Compound & Symmetry & Functional & Remark & Formation energy [eV per atom] \\
\hline
TaTiGe & P4/nmm & LDA & doubtful: it includes the strain energy of another functional's geometry & -0.50 \\
Cd2Zn & C2/m & HSE & - & 0.04 \\
Pb4SnS4Se & R3m & GGA-PBEsol & - & -0.54 \\
Al4In3P4As3 & R3m & r2SCAN+rVV10 & - & -0.50 \\
ZnHgBeS3 & Imm2 & HSE & - & -0.74 \\
SrBaSeTe & R3m & WC & - & -2.04 \\
Fe3Mn & Pm-3m & r²SCAN & - & 0.13 \\
Ag2CaSe4 & I41/a & GGA-PBEsol & - & -0.50 \\
AuGaSe2O8 & C2/m & GGA-PBEsol & - & -0.73 \\
In5GaAs3Bi3 & P3m1 & LDA & doubtful: it includes the strain energy of another functional's geometry & -0.01 \\
Cs2KF3 & I4/mmm & HSE & - & -2.44 \\
sodium yttrium sulfide & R-3m & PET-OMAD-S (machine-learned potential) & - & -1.90 \\
AgTiF6 & P-1 & GGA-PBEsol & - & -2.51 \\
Hf3CN2 & Immm & RPA@r2SCAN & - & -1.60 \\
TlRb5C2O6F2 & Pm & r2SCAN+D3(BJ)-ATM & doubtful: it includes the strain energy of another functional's geometry & -2.04 \\
NbMoIr2Al4 & P-4m2 & r2SCAN+SOC & - & -0.45 \\
ZrCd3 & P4/mmm & SCAN+rVV10 & - & -0.15 \\
In3Al2As3Sb2 & R3m & MACE-MPA-0 (machine-learned potential) & - & -0.20 \\
HgMg2O3 & R-3m & SevenNet-0 (machine-learned potential) & - & -1.90 \\
Ti4N3 & Cmmm & r²SCAN & - & -1.76 \\
ordered Mg0.75Cd0.25O & Pmm2 & r2SCAN+D3(BJ) & doubtful: it includes the strain energy of another functional's geometry & -2.49 \\
Ni2MnGd2 & Immm & r²SCAN & - & -0.28 \\
Sc3Cd3As3Se2S & Cm & r2SCAN+D3(BJ) & doubtful: it includes the strain energy of another functional's geometry & -0.96 \\
Cd3CoFe2Rh3Sc3 & Imm2 & PET-OMat-S (machine-learned potential) & - & -0.21 \\
LiYPtSi & F-43m & LDA & - & -0.88 \\
MgGa2SiSb4 & I-42m & PET-OMat-S+D3(BJ) (machine-learned potential) & - & -0.01 \\
ZnB2GeO6 & R-3 & TM & - & -2.05 \\
Ni2Sc2Te & P-6m2 & RPA@r2SCAN & doubtful: it includes the strain energy of another functional's geometry & -0.68 \\
MoTa3C4 & Pmmm & PET-MAD-S 1.6 (machine-learned potential) & - & -0.53 \\
Al2GaInSbAs3 & Cm & mBEEF & - & -0.41 \\
Lu2BaSe4 & Fd-3m & GGA-PBEsol & - & -1.77 \\
Ir2CaGe2 & I4/mmm & MACE-MPA-0 (machine-learned potential) & - & -0.66 \\